Simulation summary

CuHg3Se4 [I-42m], gap: HSE06, wavelength: 193, period: 100, width: 30, height: 150 | an index that was given by hand (remark: with an index that was given by hand) | wire-grid PER at 193 nm 18.9 dB | WGP transmission T (λ = 193 nm) 27 % | refractive index n of the film at 193 nm 1.56 | 193 nm k value of the film 1.66